DFT results

PBEsol on rescaled r2SCAN geometries gives a free-standing 0.77 nm diameter [110] nanowire of AuAl2 in Fm-3m (11 atoms per repeat, as Al7Au4) (remark: not checked against measurements) an excess energy over the bulk crystal (0 K, surplus atoms referred to Au metal) of 0.752 eV/atom and an excess energy per nominal surface area (0 K, surplus atoms referred to Au metal) of 1.29 J/m².